Crystal; System; Theory; Remark; Result
a shorted capacitor of wurtzite Al0.67Sc0.33N (0001) between Al(111) electrodes; 8 cation planes thick, ordered alloy with zigzag chains of the rarer cation, fcc Al strained to fit the film, abrupt single-domain model, with 1/3 H added for each outermost cation at its top interface, polarized away from the top interface; TASK on r2SCAN+rVV10 geometries; "not checked against measurements; an electrode reconstructed"; out-of-plane electric field E_z inside the film (negative if antiparallel to P) 1.4 MV/cm
the reaction CH3NCH2* → CH2NCH2* + H* on Si-terminated NiSi2(111); -; optB88-vdW//rev-vdW-DF2; not checked against measurements; surface reaction energy ΔE, each adsorbate in its own cell 0.22 eV